Li₂BiPuS₄ (P2/m) | r2SCAN | calculated direct gap E_g^dir: 1.03 eV | calculated electronic band gap E_g with SOC included: 0.55 eV
CaLa3Ru (Pm-3m), 99Ru Mössbauer spectrum | r2SCAN | Ru IS vs. Ru metal: 0.27 mm/s | Ru quadrupole coupling constant: 0.00 mm/s
LaPaSi2O8 (I-4m2) | r2SCAN | m_e*: 19.00 mₑ
La₂IrAgGa (P2₁/m) | r2SCAN | resistivity–mean free path product along the worst axis: 29.0 ×10⁻¹⁶ Ω m²
ordered Sr₂NBr₀.₅Cl₀.₅ (R3̄m) | r2SCAN | calculated electronic band gap: 2.25 eV
MoTeO₆ (R3̄) | r²SCAN shifted to the HSE06 gap | ordinary-ray index of refraction at a wavelength of 589 nm: 2.61 | refractive index for 589 nm light polarised parallel to the c-axis: 2.67
vacancy-ordered double perovskite Cs₂PtCl₆ (Fm3̄m) | r²SCAN+rVV10 | mean Bader atomic volume of cesium: 34.7 Å^3 | mean Bader atomic volume of platinum: 14.2 Å^3 | mean Bader atomic volume of chlorine: 29.1 Å^3
BaSr₂Au₆ (P6/mmm) | r2SCAN | Fermi-level density of states: 0.30 per eV per atom